## amorphous HfO2 with 6.7 OH per nm², reaction [C3H4F3S]* + HfCl4 → Cl* + [C3H4F3S]HfCl3 at a full inhibitor layer of CF3C2H4SH (bound by CF3C2H4SH + OH* → C3H4SF3* + H2O; 3.3 per nm²), 1.19 nm² cell, gas at 10 Pa
transition-state theory on optB88-vdW//r2SCAN+rVV10 results
remark: not checked against measurements; from a constrained structure, not a true saddle; one patch of a glass that a learned potential made; the constraint may raise the top; the products lie above the transition state; with estimated vibrations
log10 of the forward rate constant from the adsorbed state (s⁻¹) at 250 °C: 5.4

## wurtzite-structure (B4) CoO(0001) with 5.7 bridging OH per nm², standing in for the native oxide of cobalt, reaction C6H11* + H2O → C6H12O + H* at a full inhibitor layer of 3-hexyne (bound by hexyne + H* → C6H11*; 2.8 per nm²), supercell area 1.40 nm², p_gas = 10 Pa
transition-state theory on HSE06-D3(BJ)//r2SCAN+rVV10 results
remark: r2SCAN+rVV10 missed its lab check on layers' densities and losses; a higher saddle may lie on the way; a lower path may exist; includes a rearrangement of the surface; with estimated vibrations
log10 of the forward rate constant from the adsorbed state (s⁻¹) at 250 °C: -8.2

## a-Al2O3 slab with 7.2 surface OH per nm², reaction [C5H7O2]* + Mo(NMe2)4 → NMe2* + [C5H7O2]Mo(NMe2)3* (Mo(NMe2)4 = tetrakis(dimethylamido)molybdenum) at a full inhibitor layer of acetylacetone (enol) (bound by Hacac + OH* → C5H7O2* + H2O; 3.6 per nm²), supercell area 1.11 nm², p_gas = 10 Pa
transition-state theory on rev-vdW-DF2//r2SCAN+rVV10 results
remark: not checked against measurements; from a constrained structure, not a true saddle; one patch of a glass that a learned potential made; the slab has a lower form; the top may be a constrained point on the way into the layer; with estimated vibrations
log10 of the forward rate constant from the adsorbed state (s⁻¹) at 250 °C: -17.4

## clean Cu(111), reaction [C3H7O]* + HfCp(NMe2)3 → NMe2* + [C3H7O]Hf(C5H5)(NMe2)2 (HfCp(NMe2)3 = (cyclopentadienyl)tris(dimethylamido)hafnium) at a full inhibitor layer of isopropanol (bound by iPrOH → C3H7O* + ½ H2; 3.4 per nm²), supercell area 1.48 nm², p_gas = 10 Pa
transition-state theory on rev-vdW-DF2//r2SCAN+rVV10 results
remark: not checked against measurements; an unconfirmed saddle; with estimated vibrations
log10 of the forward rate constant from the adsorbed state (s⁻¹) at 250 °C: -4.9

## bare W(110), reaction [C4H9S]* + HfCp(NMe2)3 → NMe2* + [C4H9S]Hf(C5H5)(NMe2)2 (HfCp(NMe2)3 = (cyclopentadienyl)tris(dimethylamido)hafnium) at a full inhibitor layer of butanethiol (bound by BuSH → C4H9S* + ½ H2; 6.1 per nm²), 1.48 nm² cell, gas at 10 Pa
transition-state theory on optB88-vdW//r2SCAN+rVV10 results
remark: not checked against measurements; an inhibitor lifts off the surface, over an unknown barrier; from a constrained structure, not a true saddle; with estimated vibrations
log10 of the forward rate constant from the adsorbed state (s⁻¹) at 250 °C: -73.0

## clean Ru(0001), reaction Hf(MeCp)2Me2 → C14H19Hf* + H* (by C-H scission; Hf(MeCp)2Me2 = dimethylbis(methylcyclopentadienyl)hafnium) at a full inhibitor layer of aniline (bound by aniline → C6H6N* + ½ H2; 1.9 per nm²), less one molecule per cell,, supercell area 1.57 nm², p_gas = 10 Pa
transition-state theory on rev-vdW-DF2//r2SCAN+rVV10 results
remark: not checked against measurements; with estimated vibrations
log10 of the forward rate constant from the adsorbed state (s⁻¹) at 250 °C: 8.6
base-10 logarithm of the reverse rate coefficient in s⁻¹ at 250 °C: 11.3
base-10 logarithm of the reactive sticking coefficient, 250 °C: 0.0

## SiOCH model surface of methylated a-SiO2 (2.8 Si-CH3/nm², 1.4 OH/nm²), reaction O-H* + CCTBA → O-Co2(CO)6(C6H10·H)* (CCTBA = dicobalt hexacarbonyl tert-butylacetylene), supercell area 1.45 nm², p_gas = 10 Pa
transition-state theory on optB88-vdW//r2SCAN+rVV10 results
remark: r2SCAN+rVV10 missed its lab check on sticking probabilities; a lower path may exist; one patch of a glass that a learned potential made; the slab may have a lower form; with estimated vibrations
log10 of the forward rate constant from the adsorbed state (s⁻¹) at 250 °C: -7.1

## bare TaN(100) (cubic, distorted), reaction Ru(chd)(CO)3 → Ru(chd)(CO)2* + CO* (Ru(chd)(CO)3 = tricarbonyl(1,3-cyclohexadiene)ruthenium), supercell area 1.54 nm², p_gas = 10 Pa
transition-state theory on optB88-vdW//r2SCAN+rVV10 results
remark: r2SCAN+rVV10 missed its lab check on sticking probabilities; a structure isn't fully relaxed; its electronic state is in doubt; the ideal slab's distortion is peculiar to this cell; the saddle may be that of another motion
log10 of the forward rate constant from the adsorbed state (s⁻¹) at 250 °C: 6.9

## clean Co(0001), reaction MoCl5 → MoCl4* + Cl* at a full inhibitor layer of trimethoxy(propyl)silane (bound by Si(nPr)(OMe)3 → SiC6H15O3* + ½ H2; 1.4 per nm²), less one molecule per cell,, supercell area 1.47 nm², p_gas = 10 Pa
transition-state theory on optB88-vdW//r2SCAN+rVV10 results
remark: not checked against measurements; an unconfirmed saddle; its electronic state is in doubt; with estimated vibrations
log10 of the forward rate constant from the adsorbed state (s⁻¹) at 400 °C: 11.1

## TiN(111), with a full layer of O in the places of the next N, and H on one O in three, reaction O-H* + Ru(tmm)(CO)3 → O-Ru(CO)3(tmm·H)* (Ru(tmm)(CO)3 = tricarbonyl(trimethylenemethane)ruthenium) at a full inhibitor layer of 3-hexyne (bound by hexyne + H* → C6H11*; 3.1 per nm²), less one molecule per cell,, 1.62 nm² cell, gas at 10 Pa
transition-state theory on optB88-vdW//r2SCAN+rVV10 results
remark: not checked against measurements; from a constrained structure, not a true saddle; with estimated vibrations
log10 of the forward rate constant from the adsorbed state (s⁻¹) at 250 °C: -16.8

## 4H-SiC(0001) surface with each outermost Si atom capped by a single H, reaction Si-H* + Hf(MeCp)2Me(OMe) → Si-OMe* + HfH(MeCp)2Me (Hf(MeCp)2Me(OMe) = methoxo(methyl)bis(methylcyclopentadienyl)hafnium), supercell area 0.98 nm², p_gas = 10 Pa
transition-state theory on HSE06-D3(BJ)//r2SCAN+rVV10 results
remark: r2SCAN+rVV10 missed its lab check on sticking probabilities; a lower path may exist; on the hexagonally stacked one of this polytype's two terraces; with estimated vibrations
log10 of the forward rate constant from the adsorbed state (s⁻¹) at 250 °C: -14.9

## H-terminated Si(100)-(2×1), one H per surface dimer atom, reaction SnCl4 → SnCl3* + Cl*, supercell area 1.18 nm², p_gas = 10 Pa
transition-state theory on HSE06-D3(BJ)//r2SCAN+rVV10 results
remark: r2SCAN+rVV10 missed its lab check on sticking probabilities; an approximate top, which may be no true saddle; with estimated vibrations
log10 of the forward rate constant from the adsorbed state (s⁻¹) at 250 °C: 0.5

## bare C54-TiSi2(001), reaction [C2H3O2]* + Hf(NMe2)4 → NMe2* + [C2H3O2]Hf(NMe2)3* (Hf(NMe2)4 = tetrakis(dimethylamido)hafnium) at a full inhibitor layer of acetic acid (bound by AcOH → C2H3O2* + H*; 3.2 per nm²), less one molecule per cell,, 1.57 nm² cell, gas at 10 Pa
transition-state theory on rev-vdW-DF2//r2SCAN+rVV10 results
remark: not checked against measurements; an unconfirmed saddle; the slab has a lower form; with estimated vibrations
log10 of the forward rate constant from the adsorbed state (s⁻¹) at 250 °C: -4.4

## Si0.5Ge0.5(100)(2×1) at 1 ML H coverage (one H on each dimer atom), reaction Si-H* + Ru(dmbd)(CO)3 → Si-Ru(CO)3(dmbd·H)* (Ru(dmbd)(CO)3 = tricarbonyl(2,3-dimethylbutadiene)ruthenium), supercell area 1.22 nm², p_gas = 10 Pa
transition-state theory on ωB97M-V//r2SCAN+rVV10 results
remark: r2SCAN+rVV10 missed its lab check on sticking probabilities; one random arrangement of the alloy; the saddle may be that of another motion; with estimated vibrations
log10 of the forward rate constant from the adsorbed state (s⁻¹) at 250 °C: -2.3

## bare Ge(100) slab with buckled Ge–Ge dimers in p(2×2) periodicity, reaction PH2(tBu) → PH2* + tBu* (PH2(tBu) = (tert-butyl)phosphine), supercell area 1.28 nm², p_gas = 10 Pa
transition-state theory on optB88-vdW//r2SCAN+rVV10 results
remark: r2SCAN+rVV10 missed its lab check on sticking probabilities; a higher saddle may lie on the way; a lower path may exist; a structure isn't fully relaxed; an approximate top, which may be no true saddle; with estimated vibrations
log10 of the forward rate constant from the adsorbed state (s⁻¹) at 250 °C: -4.9

## AlN(0001), with NH2 on three in four of the top Al atoms and NH3 on the rest, carrying the product of N-H* + MoO2(acac)2 → N-MoO(OH)(acac)2*, reaction MoO(OH)(acac)2* + H2 → (MoO(OH)(acac)2·H2)* (with its H-H bond parted), 1.00 nm² cell, gas at 10 Pa
transition-state theory on optB88-vdW//r2SCAN+rVV10 results
remark: not checked against measurements; the path was followed in a higher electronic state; the polar slab has an unscreened field; the precursor's own reaction is doubtful; the reference surface relaxed to a lower form; with estimated vibrations
log10 of the forward rate constant from the adsorbed state (s⁻¹) at 250 °C: -4.1

## amorphous Si3N4, surface groups: 4.3 NH2/nm² + 4.3 NH/nm², reaction Ru(acac)2(CO)2 → Ru(acac)2(CO)* + CO (Ru(acac)2(CO)2 = bis(acetylacetonato)dicarbonylruthenium), supercell area 2.33 nm², p_gas = 10 Pa
transition-state theory on rev-vdW-DF2//r2SCAN+rVV10 results
remark: this method missed its lab check on sticking probabilities; its edge-sharing tetrahedra may be unusually reactive; one patch of a glass that a learned potential made; the saddle may be that of another motion; the slab has a lower form; with estimated vibrations
log10 of the forward rate constant from the adsorbed state (s⁻¹) at 250 °C: -8.3

## a-InGaZnO4 slab with 6.9 surface OH per nm², reaction O-H* + RuCp2 → O-Ru(C5H5)* + CpH (RuCp2 = bis(cyclopentadienyl)ruthenium), supercell area 1.16 nm², p_gas = 10 Pa
transition-state theory on HSE06-D3(BJ)//r2SCAN+rVV10 results
remark: r2SCAN+rVV10 missed its lab check on sticking probabilities; one patch of a glass that a learned potential made; the slab has a lower form; with estimated vibrations
log10 of the forward rate constant from the adsorbed state (s⁻¹) at 250 °C: -8.3

## amorphous MoO3 with 4.1 OH per nm² (a model of molybdenum's native oxide), carrying the product of O-H* + Ru(EtCp)(dmpd) → O-Ru(EtCp)* + Hdmpd, reaction Ru(EtCp)* + H2 → RuH* + EtCpH, 1.46 nm² cell, gas at 10 Pa
transition-state theory on HSE06-D3(BJ)//r2SCAN+rVV10 results
remark: not checked against measurements; from a constrained structure, not a true saddle; one patch of a glass that a learned potential made; the precursor's own reaction is doubtful; with estimated vibrations
log10 of the forward rate constant from the adsorbed state (s⁻¹) at 250 °C: 0.0

## disordered RuO2 layer on Ru(0001), with 3.8 OH per nm² (a model of ruthenium's native oxide), reaction Ru(chd)(CO)3 → Ru(CO)3* + chd* (Ru(chd)(CO)3 = tricarbonyl(1,3-cyclohexadiene)ruthenium), 1.57 nm² cell, gas at 10 Pa
transition-state theory on optB88-vdW//r2SCAN+rVV10 results
remark: r2SCAN+rVV10 missed its lab check on sticking probabilities; a lower, reacted state exists; its electronic state is in doubt; one patch of a glass that a learned potential made; the saddle may be that of another motion; with estimated vibrations
log10 of the forward rate constant from the adsorbed state (s⁻¹) at 250 °C: -2.9

## Cu2O(100) with 5.6 bridging OH per nm² (a model of copper's native oxide), reaction O-H* + Ru(EtCp)(dmpd) → O-Ru(dmpd)* + EtCpH (Ru(EtCp)(dmpd) = (2,4-dimethylpentadienyl)(ethylcyclopentadienyl)ruthenium), 1.43 nm² cell, gas at 10 Pa
transition-state theory on r2SCAN+rVV10 results
remark: this method missed its lab check on sticking probabilities; a higher saddle may lie on the way; crowded by its periodic images
log10 of the forward rate constant from the adsorbed state (s⁻¹) at 250 °C: -4.0

## (110) face of molybdenum with a half monolayer of atomic oxygen adsorbed in threefold hollow positions (2×1 periodicity), reaction [C6H5N]H* + Ru(EtCp)2 → [C6H5N]Ru(EtCp)* + EtCpH (Ru(EtCp)2 = bis(ethylcyclopentadienyl)ruthenium) at a full inhibitor layer of aniline (bound by aniline → C6H6N* + ½ H2; 3.9 per nm²), supercell area 1.82 nm², p_gas = 10 Pa
transition-state theory on rev-vdW-DF2//r2SCAN+rVV10 results
remark: not checked against measurements; from a constrained structure, not a true saddle; with estimated vibrations
log10 of the forward rate constant from the adsorbed state (s⁻¹) at 250 °C: -42.4